Relaxed structures from a DFT study of Si2H6 adsorbed on aminated monoclinic HfO2(001), with 3.8 bridging NH2 and 3.8 bridging OH per nm²

They can include metastable forms and reference structures, such as a clean host or a free molecule. Learned potentials proposed many of the starting structures, and made any amorphous part.

A slab (H30Hf32N8O64Si2), relaxed in r2SCAN+rVV10 with the first 40 atoms held:
136
Lattice="10.179 0 0 0 10.3684 0 0 0 33" pbc="T T F"
H 4.284 1.05 5.001
H 9.373 1.047 5
H 4.287 6.232 5
H 9.374 6.232 5.001
H 3.098 2.048 5.49
H 8.188 2.046 5.488
H 3.101 7.231 5.486
H 8.187 7.23 5.488
N 3.767 1.36 5.815
N 8.857 1.359 5.814
N 3.769 6.543 5.813
N 8.856 6.543 5.814
O 4.429 3.962 6.258
O 9.518 3.962 6.258
O 4.428 9.146 6.258
O 9.518 9.146 6.258
H 0.518 0.019 6.366
H 5.608 0.019 6.365
H 0.519 5.203 6.365
H 5.607 5.203 6.369
O 1.145 0.739 6.639
O 6.234 0.739 6.64
O 1.146 5.925 6.638
O 6.234 5.923 6.642
Hf 2.993 4.974 7.156
Hf 8.082 4.974 7.157
Hf 2.992 10.159 7.157
Hf 8.082 10.158 7.157
Hf 5.071 2.413 7.383
Hf 10.161 2.412 7.382
Hf 5.071 7.597 7.383
Hf 10.16 7.596 7.383
O 1.775 3.385 7.637
O 6.864 3.384 7.637
O 1.775 8.568 7.637
O 6.864 8.569 7.637
O 3.574 1.24 8.471
O 8.664 1.239 8.471
O 3.574 6.424 8.47
O 8.663 6.423 8.471
O 4.038 3.897 8.774
O 9.128 3.897 8.774
O 4.038 9.082 8.776
O 9.129 9.081 8.775
O 0.783 1.689 9.327
O 5.871 1.691 9.329
O 0.782 6.873 9.327
O 5.871 6.875 9.329
Hf 2.465 2.776 9.657
Hf 7.553 2.775 9.657
Hf 2.462 7.961 9.657
Hf 7.553 7.96 9.657
Hf 4.698 0.223 10.111
Hf 9.789 0.222 10.111
Hf 4.697 5.407 10.109
Hf 9.786 5.407 10.11
O 1.318 4.297 10.369
O 6.409 4.299 10.369
O 1.321 9.484 10.373
O 6.411 9.486 10.366
O 3.126 1.333 11.05
O 8.218 1.333 11.047
O 3.127 6.518 11.045
O 8.217 6.517 11.046
O 3.624 3.838 11.329
O 8.712 3.84 11.332
O 3.625 9.025 11.335
O 8.716 9.024 11.331
O 0.341 0.87 12.017
O 5.429 0.868 12.015
O 0.341 6.055 12.011
O 5.427 6.052 12.015
Hf 7.144 4.948 12.269
Hf 2.057 4.95 12.265
Hf 2.06 10.136 12.275
Hf 7.146 10.132 12.268
Hf 4.286 2.401 12.722
Hf 9.371 2.4 12.721
Hf 4.29 7.589 12.721
Hf 9.379 7.585 12.72
O 0.885 3.472 13.037
O 5.98 3.466 13.036
O 0.899 8.648 13.032
O 5.991 8.641 13.023
O 2.708 1.281 13.622
O 7.794 1.275 13.612
O 2.709 6.466 13.608
O 7.803 6.459 13.61
O 3.184 3.943 13.894
O 8.274 3.937 13.903
O 3.195 9.134 13.913
O 8.281 9.121 13.901
O 4.966 6.999 14.749
O 10.057 6.994 14.749
O 4.954 1.822 14.753
O 10.041 1.82 14.752
Hf 1.667 2.763 14.98
Hf 6.767 2.754 14.99
Hf 1.681 7.94 14.98
Hf 6.774 7.935 14.981
Hf 8.838 0.21 15.229
Hf 3.753 5.399 15.218
Hf 8.842 5.393 15.228
Hf 3.746 0.225 15.254
O 0.525 4.451 15.705
O 5.614 4.451 15.693
O 0.52 9.626 15.685
O 5.615 9.623 15.661
H 1.149 5.169 15.996
H 6.237 5.168 15.988
H 6.228 10.338 15.977
H 1.138 10.354 15.974
O 2.258 1.214 16.136
O 7.399 1.219 16.139
O 2.32 6.407 16.137
O 7.408 6.404 16.138
N 2.994 3.815 16.54
N 8.071 3.817 16.56
N 2.987 8.999 16.569
N 8.067 9.004 16.56
H 3.688 3.138 16.836
H 8.737 3.124 16.884
H 3.655 8.301 16.876
H 8.73 8.312 16.889
H 4.685 1.17 17.403
H 2.491 4.106 17.37
H 7.552 4.123 17.374
H 2.419 9.23 17.376
H 7.541 9.31 17.371
H 1.145 0.075 18.567
H 1.422 2.486 18.687
Si 4.248 0.949 18.812
Si 1.945 1.18 19.152
H 4.726 9.972 19.223
H 4.971 1.969 19.62
H 1.748 1.123 20.629

A slab (H30Hf32N8O64Si2), relaxed in r2SCAN+rVV10 with the first 40 atoms held:
136
Lattice="10.179 0 0 0 10.3684 0 0 0 33" pbc="T T F"
H 4.284 1.05 5.001
H 9.373 1.047 5
H 4.287 6.232 5
H 9.374 6.232 5.001
H 3.098 2.048 5.49
H 8.188 2.046 5.488
H 3.101 7.231 5.486
H 8.187 7.23 5.488
N 3.767 1.36 5.815
N 8.857 1.359 5.814
N 3.769 6.543 5.813
N 8.856 6.543 5.814
O 4.429 3.962 6.258
O 9.518 3.962 6.258
O 4.428 9.146 6.258
O 9.518 9.146 6.258
H 0.518 0.019 6.366
H 5.608 0.019 6.365
H 0.519 5.203 6.365
H 5.607 5.203 6.369
O 1.145 0.739 6.639
O 6.234 0.739 6.64
O 1.146 5.925 6.638
O 6.234 5.923 6.642
Hf 2.993 4.974 7.156
Hf 8.082 4.974 7.157
Hf 2.992 10.159 7.157
Hf 8.082 10.158 7.157
Hf 5.071 2.413 7.383
Hf 10.161 2.412 7.382
Hf 5.071 7.597 7.383
Hf 10.16 7.596 7.383
O 1.775 3.385 7.637
O 6.864 3.384 7.637
O 1.775 8.568 7.637
O 6.864 8.569 7.637
O 3.574 1.24 8.471
O 8.664 1.239 8.471
O 3.574 6.424 8.47
O 8.663 6.423 8.471
O 4.038 3.897 8.774
O 9.128 3.897 8.774
O 4.039 9.082 8.775
O 9.127 9.081 8.776
O 0.782 1.69 9.327
O 5.872 1.689 9.328
O 0.782 6.874 9.328
O 5.871 6.874 9.328
Hf 2.464 2.776 9.657
Hf 7.554 2.775 9.657
Hf 2.464 7.96 9.656
Hf 7.552 7.961 9.658
Hf 4.699 0.222 10.111
Hf 9.787 0.223 10.111
Hf 4.697 5.407 10.109
Hf 9.787 5.407 10.11
O 1.319 4.298 10.369
O 6.408 4.298 10.369
O 1.321 9.485 10.367
O 6.411 9.485 10.372
O 3.129 1.333 11.047
O 8.216 1.333 11.05
O 3.127 6.517 11.046
O 8.217 6.518 11.046
O 3.623 3.84 11.332
O 8.713 3.838 11.329
O 3.626 9.024 11.331
O 8.714 9.025 11.335
O 0.34 0.869 12.014
O 5.431 0.87 12.018
O 0.338 6.052 12.014
O 5.431 6.055 12.011
Hf 2.054 4.948 12.269
Hf 7.146 4.95 12.265
Hf 2.057 10.132 12.268
Hf 7.149 10.137 12.275
Hf 4.282 2.4 12.721
Hf 9.376 2.401 12.722
Hf 4.289 7.585 12.72
Hf 9.379 7.589 12.721
O 0.89 3.467 13.036
O 5.974 3.473 13.037
O 0.901 8.642 13.024
O 5.988 8.648 13.032
O 2.704 1.275 13.612
O 7.797 1.282 13.621
O 2.713 6.459 13.61
O 7.799 6.466 13.608
O 3.184 3.937 13.903
O 8.273 3.943 13.894
O 3.191 9.122 13.901
O 8.285 9.135 13.913
O 4.967 6.994 14.749
O 10.056 6.998 14.748
O 4.951 1.82 14.752
O 10.044 1.821 14.752
Hf 1.678 2.754 14.99
Hf 6.757 2.763 14.98
Hf 1.684 7.935 14.981
Hf 6.771 7.94 14.979
Hf 3.749 0.21 15.229
Hf 3.753 5.393 15.228
Hf 8.842 5.399 15.219
Hf 8.836 0.225 15.254
O 0.524 4.45 15.694
O 5.615 4.451 15.705
O 0.525 9.623 15.663
O 5.61 9.626 15.685
H 1.146 5.167 15.988
H 6.239 5.169 15.996
H 1.138 10.337 15.979
H 6.228 10.354 15.973
O 2.311 1.219 16.139
O 7.348 1.214 16.136
O 2.319 6.404 16.138
O 7.409 6.407 16.137
N 8.082 3.815 16.54
N 2.982 3.817 16.56
N 2.978 9.004 16.56
N 8.077 8.998 16.569
H 8.777 3.139 16.837
H 3.646 3.124 16.884
H 3.641 8.311 16.887
H 8.747 8.302 16.874
H 9.774 1.18 17.397
H 2.462 4.123 17.374
H 7.579 4.106 17.37
H 7.509 9.226 17.376
H 2.453 9.31 17.371
H 6.24 0.077 18.568
H 6.516 2.488 18.7
Si 9.344 0.951 18.808
Si 7.041 1.179 19.157
H 9.824 9.973 19.21
H 10.069 1.968 19.617
H 6.847 1.114 20.634

A slab (H30Hf32N8O64Si2), relaxed in r2SCAN+rVV10 with the first 40 atoms held:
136
Lattice="10.179 0 0 0 10.3684 0 0 0 33" pbc="T T F"
H 4.284 1.05 5.001
H 9.373 1.047 5
H 4.287 6.232 5
H 9.374 6.232 5.001
H 3.098 2.048 5.49
H 8.188 2.046 5.488
H 3.101 7.231 5.486
H 8.187 7.23 5.488
N 3.767 1.36 5.815
N 8.857 1.359 5.814
N 3.769 6.543 5.813
N 8.856 6.543 5.814
O 4.429 3.962 6.258
O 9.518 3.962 6.258
O 4.428 9.146 6.258
O 9.518 9.146 6.258
H 0.518 0.019 6.366
H 5.608 0.019 6.365
H 0.519 5.203 6.365
H 5.607 5.203 6.369
O 1.145 0.739 6.639
O 6.234 0.739 6.64
O 1.146 5.925 6.638
O 6.234 5.923 6.642
Hf 2.993 4.974 7.156
Hf 8.082 4.974 7.157
Hf 2.992 10.159 7.157
Hf 8.082 10.158 7.157
Hf 5.071 2.413 7.383
Hf 10.161 2.412 7.382
Hf 5.071 7.597 7.383
Hf 10.16 7.596 7.383
O 1.775 3.385 7.637
O 6.864 3.384 7.637
O 1.775 8.568 7.637
O 6.864 8.569 7.637
O 3.574 1.24 8.471
O 8.664 1.239 8.471
O 3.574 6.424 8.47
O 8.663 6.423 8.471
O 4.039 3.897 8.774
O 9.128 3.897 8.773
O 4.039 9.082 8.774
O 9.127 9.081 8.776
O 0.782 1.691 9.328
O 5.873 1.689 9.328
O 0.782 6.875 9.328
O 5.872 6.874 9.328
Hf 2.464 2.776 9.656
Hf 7.554 2.776 9.656
Hf 2.464 7.96 9.656
Hf 7.552 7.961 9.658
Hf 4.7 0.222 10.111
Hf 9.788 0.223 10.11
Hf 4.697 5.408 10.109
Hf 9.787 5.407 10.109
O 1.321 4.3 10.367
O 6.408 4.298 10.369
O 1.323 9.487 10.365
O 6.411 9.484 10.373
O 3.13 1.333 11.047
O 8.217 1.333 11.05
O 3.128 6.518 11.045
O 8.218 6.519 11.046
O 3.624 3.84 11.331
O 8.714 3.839 11.328
O 3.628 9.024 11.33
O 8.716 9.026 11.335
O 0.341 0.868 12.013
O 5.432 0.871 12.017
O 0.338 6.051 12.014
O 5.433 6.056 12.011
Hf 2.056 4.949 12.268
Hf 7.148 4.95 12.266
Hf 2.058 10.132 12.267
Hf 7.151 10.137 12.275
Hf 4.285 2.401 12.72
Hf 9.378 2.401 12.72
Hf 4.292 7.586 12.719
Hf 9.38 7.589 12.72
O 0.893 3.467 13.032
O 5.976 3.473 13.037
O 0.904 8.639 13.02
O 5.989 8.651 13.034
O 2.707 1.275 13.611
O 7.798 1.282 13.621
O 2.716 6.459 13.609
O 7.8 6.466 13.609
O 3.186 3.937 13.902
O 8.276 3.943 13.894
O 3.193 9.122 13.899
O 8.286 9.135 13.913
O 10.049 1.821 14.744
O 4.969 6.996 14.749
O 10.058 6.998 14.747
O 4.955 1.819 14.752
Hf 1.681 2.755 14.986
Hf 6.76 2.763 14.982
Hf 1.687 7.934 14.978
Hf 6.773 7.944 14.983
Hf 3.751 0.209 15.227
Hf 3.756 5.393 15.227
Hf 8.844 5.4 15.218
Hf 8.84 0.228 15.252
O 0.525 4.449 15.691
O 5.617 4.452 15.704
O 0.53 9.623 15.653
O 5.613 9.628 15.692
H 1.147 5.166 15.987
H 6.241 5.17 15.993
H 1.143 10.338 15.968
H 6.231 10.356 15.979
O 2.313 1.22 16.138
O 7.357 1.218 16.141
O 2.32 6.403 16.137
O 7.412 6.411 16.137
N 8.083 3.819 16.542
N 2.984 3.817 16.558
N 2.979 9.003 16.558
N 8.082 9.005 16.57
H 8.77 3.136 16.841
H 3.648 3.123 16.88
H 3.642 8.31 16.887
H 8.747 8.305 16.879
H 9.839 1.226 17.313
H 2.465 4.123 17.373
H 7.576 4.11 17.37
H 2.453 9.309 17.368
H 7.525 9.253 17.379
H 6.465 0.055 18.767
Si 9.564 0.963 18.754
H 6.74 2.465 18.876
H 10.112 9.992 19.083
Si 7.299 1.159 19.301
H 0.162 1.989 19.501
H 7.224 1.094 20.787

A slab (H30Hf32N8O64Si2), relaxed in r2SCAN+rVV10 with the first 40 atoms held:
136
Lattice="10.179 0 0 0 10.3684 0 0 0 33" pbc="T T F"
H 4.284 1.05 5.001
H 9.373 1.047 5
H 4.287 6.232 5
H 9.374 6.232 5.001
H 3.098 2.048 5.49
H 8.188 2.046 5.488
H 3.101 7.231 5.486
H 8.187 7.23 5.488
N 3.767 1.36 5.815
N 8.857 1.359 5.814
N 3.769 6.543 5.813
N 8.856 6.543 5.814
O 4.429 3.962 6.258
O 9.518 3.962 6.258
O 4.428 9.146 6.258
O 9.518 9.146 6.258
H 0.518 0.019 6.366
H 5.608 0.019 6.365
H 0.519 5.203 6.365
H 5.607 5.203 6.369
O 1.145 0.739 6.639
O 6.234 0.739 6.64
O 1.146 5.925 6.638
O 6.234 5.923 6.642
Hf 2.993 4.974 7.156
Hf 8.082 4.974 7.157
Hf 2.992 10.159 7.157
Hf 8.082 10.158 7.157
Hf 5.071 2.413 7.383
Hf 10.161 2.412 7.382
Hf 5.071 7.597 7.383
Hf 10.16 7.596 7.383
O 1.775 3.385 7.637
O 6.864 3.384 7.637
O 1.775 8.568 7.637
O 6.864 8.569 7.637
O 3.574 1.24 8.471
O 8.664 1.239 8.471
O 3.574 6.424 8.47
O 8.663 6.423 8.471
O 4.038 3.897 8.774
O 9.128 3.897 8.774
O 4.039 9.082 8.775
O 9.127 9.081 8.776
O 0.782 1.69 9.328
O 5.872 1.689 9.328
O 0.782 6.874 9.328
O 5.871 6.874 9.328
Hf 2.464 2.776 9.657
Hf 7.554 2.775 9.657
Hf 2.464 7.96 9.656
Hf 7.552 7.961 9.658
Hf 4.7 0.222 10.111
Hf 9.787 0.223 10.111
Hf 4.697 5.407 10.109
Hf 9.787 5.407 10.109
O 1.319 4.298 10.369
O 6.408 4.298 10.369
O 1.321 9.485 10.366
O 6.411 9.484 10.372
O 3.129 1.333 11.047
O 8.216 1.333 11.05
O 3.127 6.517 11.046
O 8.217 6.518 11.046
O 3.623 3.839 11.332
O 8.713 3.838 11.329
O 3.626 9.023 11.331
O 8.715 9.025 11.335
O 0.34 0.868 12.014
O 5.431 0.87 12.018
O 0.338 6.052 12.014
O 5.431 6.054 12.011
Hf 2.054 4.947 12.269
Hf 7.146 4.95 12.265
Hf 2.057 10.132 12.268
Hf 7.15 10.136 12.275
Hf 4.282 2.4 12.721
Hf 9.376 2.4 12.723
Hf 4.29 7.585 12.719
Hf 9.379 7.589 12.721
O 0.89 3.466 13.036
O 5.975 3.472 13.037
O 0.901 8.641 13.023
O 5.989 8.648 13.032
O 2.704 1.274 13.612
O 7.798 1.281 13.621
O 2.713 6.458 13.61
O 7.799 6.465 13.608
O 3.184 3.936 13.903
O 8.273 3.943 13.894
O 3.191 9.121 13.901
O 8.285 9.134 13.913
O 4.967 6.994 14.748
O 10.056 6.998 14.748
O 4.952 1.819 14.752
O 10.044 1.821 14.752
Hf 1.678 2.754 14.99
Hf 6.757 2.763 14.98
Hf 1.685 7.935 14.98
Hf 6.771 7.939 14.979
Hf 3.749 0.209 15.229
Hf 3.753 5.392 15.228
Hf 8.843 5.399 15.219
Hf 8.836 0.225 15.254
O 0.524 4.449 15.694
O 5.615 4.451 15.705
O 0.525 9.622 15.662
O 5.611 9.625 15.685
H 1.147 5.167 15.988
H 6.239 5.169 15.995
H 1.138 10.336 15.978
H 6.229 10.353 15.974
O 2.311 1.219 16.139
O 7.348 1.214 16.137
O 2.319 6.403 16.138
O 7.409 6.407 16.137
N 8.083 3.815 16.541
N 2.982 3.816 16.559
N 2.978 9.003 16.56
N 8.077 8.998 16.568
H 8.776 3.138 16.838
H 3.647 3.124 16.883
H 3.641 8.31 16.888
H 8.747 8.301 16.874
H 9.776 1.173 17.401
H 2.463 4.122 17.374
H 7.579 4.106 17.37
H 7.509 9.227 17.376
H 2.453 9.309 17.371
H 6.239 0.069 18.566
H 6.523 2.478 18.701
Si 9.345 0.934 18.809
Si 7.043 1.167 19.158
H 9.824 9.953 19.203
H 10.072 1.944 19.626
H 6.848 1.1 20.634

A slab (H30Hf32N8O64Si2), relaxed in r2SCAN+rVV10 with the first 40 atoms held:
136
Lattice="10.179 0 0 0 10.3684 0 0 0 33" pbc="T T F"
H 4.284 1.05 5.001
H 9.373 1.047 5
H 4.287 6.232 5
H 9.374 6.232 5.001
H 3.098 2.048 5.49
H 8.188 2.046 5.488
H 3.101 7.231 5.486
H 8.187 7.23 5.488
N 3.767 1.36 5.815
N 8.857 1.359 5.814
N 3.769 6.543 5.813
N 8.856 6.543 5.814
O 4.429 3.962 6.258
O 9.518 3.962 6.258
O 4.428 9.146 6.258
O 9.518 9.146 6.258
H 0.518 0.019 6.366
H 5.608 0.019 6.365
H 0.519 5.203 6.365
H 5.607 5.203 6.369
O 1.145 0.739 6.639
O 6.234 0.739 6.64
O 1.146 5.925 6.638
O 6.234 5.923 6.642
Hf 2.993 4.974 7.156
Hf 8.082 4.974 7.157
Hf 2.992 10.159 7.157
Hf 8.082 10.158 7.157
Hf 5.071 2.413 7.383
Hf 10.161 2.412 7.382
Hf 5.071 7.597 7.383
Hf 10.16 7.596 7.383
O 1.775 3.385 7.637
O 6.864 3.384 7.637
O 1.775 8.568 7.637
O 6.864 8.569 7.637
O 3.574 1.24 8.471
O 8.664 1.239 8.471
O 3.574 6.424 8.47
O 8.663 6.423 8.471
O 4.039 3.896 8.77
O 9.128 3.895 8.769
O 4.041 9.082 8.775
O 9.128 9.084 8.775
O 0.777 1.696 9.336
O 5.875 1.687 9.329
O 0.779 6.881 9.331
O 5.871 6.875 9.326
Hf 2.466 2.774 9.653
Hf 7.558 2.772 9.656
Hf 2.463 7.965 9.657
Hf 7.551 7.964 9.656
Hf 4.707 0.219 10.114
Hf 9.789 0.22 10.118
Hf 4.692 5.408 10.103
Hf 9.788 5.404 10.104
O 1.325 4.305 10.355
O 6.404 4.293 10.359
O 1.327 9.498 10.36
O 6.416 9.488 10.378
O 3.124 6.517 11.043
O 8.216 6.517 11.035
O 3.131 1.331 11.05
O 8.209 1.332 11.079
O 3.622 3.834 11.323
O 8.712 3.83 11.315
O 3.627 9.025 11.331
O 8.717 9.027 11.326
O 0.331 0.852 12.031
O 5.437 0.871 12.022
O 0.328 6.035 12.013
O 5.43 6.053 11.997
Hf 7.15 4.957 12.238
Hf 2.049 4.943 12.26
Hf 2.064 10.131 12.276
Hf 7.157 10.134 12.294
Hf 4.266 2.388 12.713
Hf 9.365 2.39 12.733
Hf 4.286 7.58 12.715
Hf 9.39 7.601 12.709
O 0.879 3.455 13.013
O 5.96 3.483 13.04
O 0.934 8.609 12.989
O 5.998 8.632 13.008
O 2.707 1.274 13.616
O 2.708 6.45 13.602
O 7.81 6.462 13.58
O 7.761 1.274 13.712
O 3.176 3.929 13.888
O 8.257 3.946 13.857
O 3.207 9.129 13.913
O 8.312 9.131 13.9
O 4.957 1.81 14.745
O 10.016 1.846 14.743
O 4.964 6.968 14.717
O 10.057 7.007 14.742
Hf 6.721 2.801 14.932
Hf 6.776 7.909 14.936
Hf 1.664 2.756 14.983
Hf 1.703 7.922 14.966
Hf 3.746 5.379 15.219
Hf 8.846 5.399 15.179
Hf 3.735 0.219 15.275
Hf 8.894 0.214 15.306
O 0.551 9.631 15.572
O 5.589 9.557 15.648
O 5.615 4.447 15.69
O 0.518 4.459 15.677
H 1.144 10.351 15.938
H 1.143 5.171 15.979
H 6.249 5.173 15.974
H 6.167 10.245 16.039
O 2.237 1.205 16.113
O 7.385 6.349 16.097
O 2.323 6.394 16.13
O 7.266 1.201 16.281
N 2.964 3.802 16.536
N 8.091 3.779 16.467
N 8.069 8.894 16.476
H 8.826 8.238 16.643
N 2.943 8.995 16.569
H 8.873 3.189 16.735
H 3.627 3.115 16.876
H 3.607 8.315 16.919
H 9.258 0.833 17.217
H 7.647 4.079 17.328
H 2.452 4.114 17.353
H 7.639 9.012 17.387
H 2.409 9.313 17.371
H 4.503 0.989 17.557
Si 7.73 1.2 17.95
H 5.003 3.065 18.548
Si 5.435 1.632 18.57
H 8.414 2.297 18.688
H 7.866 10.305 18.735
H 4.974 1.08 19.876
